First-principles data

r²SCAN+rVV10 gives RbCrP2SeS6 (C2) a n(Rb 4p) per atom summed over filled states of 6.0, a band center ε_4p − E_VBM of occupied Rb states of -10.16 eV, a n(Cr 3d) per atom summed over filled states of 4.7, a band center ε_3d − E_VBM of occupied Cr states of -1.79 eV, a n(P 3p) per atom summed over filled states of 2.8 and a n(Se 4p) per atom summed over filled states of 4.3. r²SCAN + SOC gives strontium selenogallate (Cccm) a r2SCAN Eg w/ SOC of 2.17 eV. r2SCAN predicts that La2PdRhO6 (C2/m) has a n(La 5d) per atom summed over filled states of 1.1, a band center ε_5d − E_VBM of occupied La states of -3.33 eV, a n(La 4f) per atom summed over filled states of 0.2, a band center ε_4f − E_VBM of occupied La states of -2.44 eV, a n(Pd 4d) per atom summed over filled states of 8.5 and a band center ε_4d − E_VBM of occupied Pd states of -2.46 eV. r2SCAN predicts that lanthanum nickel gold phosphide (La2Ni4AuP3) (P-4m2) has a Fermi-level DOS including spin-orbit effects of 0.51 per eV per atom. r²SCAN+U gives MnTiTeO6 (P-31c) an average partial charge on manganese by Bader partitioning of 1.64 e, an average partial charge on titanium by Bader partitioning of 2.39 e, an average partial charge on tellurium by Bader partitioning of 3.44 e and an average partial charge on oxygen by Bader partitioning of -1.24 e. r2SCAN predicts that Ir-193 Mossbauer data on intermetallic CoRhIrPt (P4mm) has a δIS (Ir, rel. to Ir metal) of 0.60 mm/s. r2SCAN gives sodium copper indium fluoride (Na2CuInF8) (P-1) an effective mass of holes at an angle of 12° to [101] of 6.6 m_e, a hole eff. mass (26° from a) of 19 m_e and an effective hole mass at 11 degrees from the direction perpendicular to the a–c plane of 31 m_e. GW (G0W0 from r²SCAN) gives silver bismuth tungstate (C2/m) a calculated direct gap Eg^dir of 4.28 eV, a quasiparticle renormalization factor Z at the VBM of 0.76, a CBM quasiparticle weight Z of 0.79, a calculated SOC-corrected band gap of 3.74 eV and a calculated min. direct gap (incl. SOC) of 3.86 eV. r2SCAN gives intermetallic VFe2Pd9 (P4/mmm) a local magnetic moment on V of 1.55 μ_B and a local magnetic moment on Fe of 3.60 μ_B. r2SCAN predicts that intermetallic LaAu2InSn (P4/nmm) has an average partial charge on lanthanum by Bader partitioning of 1.61 e, an average partial charge on gold by Bader partitioning of -1.11 e, an average partial charge on indium by Bader partitioning of 0.37 e and an average partial charge on tin by Bader partitioning of 0.23 e. r2SCAN predicts that intermetallic Pd3GaSn2 (Cmcm) has a R at λ = 450 nm of 54 %, a R at λ = 550 nm of 58 %, a R at λ = 633 nm of 63 % and a R at λ = 650 nm of 63 %. r²SCAN+U predicts that potassium nickel oxide (K4Ni3O6) (P1) has a largest local spin moment inside an integration sphere of 0.79 μ_B.